HSE06 gives In₅N₃As₂ (#5) (remark: doubtful: it includes the strain energy of another functional's geometry) an E_f of 0.04 eV per atom.

LDA gives ordered Mg₀.₅Cd₀.₅ (#166) a longitudinal acoustic velocity (polycrystalline average) of 4.034 km/s, a vt (polycrystal) of 2.005 km/s and a θD^el of 247.0 K.

r2SCAN gives lanthanum tantalate (#61) (+2.4% biaxial strain parallel to (001)) a mh* (harmonic average over directions) of 0.945 m0, a strain energy Es of 14.19 meV/atom and a mean in-plane stress (negative in compression) of 6.436 GPa.

r2SCAN+D3(BJ) gives C₈H₄N₂S₂ (#14) (pressure: 4 GPa) a min. optical phonon freq. at Γ (imag. as negative) of 50.07 1/cm.

r2SCAN predicts that Zn₂PtO₄ (#65) has an E_f of -1.17 eV per atom.

r2SCAN predicts that CuGe₂As₃ (#9) (pressure: 2 GPa) has a lattice parameter along the a axis of 6.787 Å, a b of 11.79 Å, a cell length c of 6.803 Å, a crystallographic density Dx of 5.603 g cm⁻³, a mean distance to the closest neighbouring atom of 2.352 Å and a minimum first-shell coordination distance d_min of Cu of 2.320 Å.

MACE-MPA-0 (machine-learned potential) gives CaScZn₂Ge₂ (#164) an elastic tensor component C44 of 44.12 GPa, a Poisson's ratio (Hill) of 0.231, a longitudinal acoustic velocity (polycrystalline average) of 4.813 km/s, a vt (polycrystal) of 2.847 km/s and a θD^el of 346.7 K.

HSE12s gives Ga2Al2NAs3 (Cm) (on the lattice of Ga2Al2NP3) a calculated energy gap of 0.32 eV.

r2SCAN predicts that LiPtSn (#216) has a crystallographic density Dx of 9.119 g cm⁻³, a mean distance to the closest neighbouring atom of 2.667 Å, a lattice parameter along the a axis of 6.159 Å and a Li-site bond length averaged over the 4 nearest neighbours of 2.667 Å.

r2SCAN gives In₄Al₃Sb₄As₃ (#44) (in the Ga₄Al₃Sb₄As₃ lattice) a calculated energy gap of 1.02 eV.

PET-OMAD-S (machine-learned potential) predicts that Cu₄Zn₃ (#71) (pressure: 7.5 GPa) has a mean atomic volume of 11.5 Å^3/atom.

LDA predicts that Mn₃AlTe₆ (#6) has an electronic density of states near the Fermi level (within about 0.2 eV) of 0.556 states/eV per atom, a spin polarization near the Fermi level of -21.01 % and a largest atomic spin magnetic moment of 3.167 Bohr magnetons.

MACE-MPA-0 (machine-learned potential) gives Lu2Os2O7 (Fd-3m) a mean atomic volume of 12.0 Å^3/atom.

rev-vdW-DF2 gives ScAl₂BN₄ (#160) a mh* (harmonic average over directions) of 0.743 m0.

PBEsol gives ScCr₄C₄ (#87) a mean atomic volume of 9.9 Å^3/atom.

TM gives Hg₂BeSeTe₂ (#156) a mean atomic volume of 28.4 Å^3/atom.

HSE06 gives TbPtP (F-43m) a magnetic moment of 2.00 Bohr magnetons per atom.

EAM (force field) predicts that Ag₇Cu (#69) has a G_Hill of 33.68 GPa, an E_Hill of 91.87 GPa, a Poisson's ratio (Hill) of 0.364, a longitudinal acoustic velocity (polycrystalline average) of 3.914 km/s, a vt (polycrystal) of 1.812 km/s and a θD^el of 238.4 K.

PBEsol predicts that RbCeS₂ (#166) has a calculated energy gap of 0.00 eV.

MS-PBEl predicts that Cd₃Zn₃Se₅Te (#156) (-0.8% biaxial strain parallel to (0001)) has a mean atomic volume of 26.9 Å^3/atom.

PBEsol predicts that CoVO4 (Cmmm) (+2% biaxial strain in the (100) plane) has a calculated energy gap of 0.00 eV.

BEEF-vdW gives Fe4Ge (I4/m) (spins parallel) a magnetic moment of 1.69 Bohr magnetons per atom.

r2SCAN+D3(BJ)-ATM gives Cu₄Si (#87) an E_f of -0.06 eV per atom.

HSE06 predicts that Mg₂CuGaSe₄ (#82) has an E_f of -1.01 eV per atom.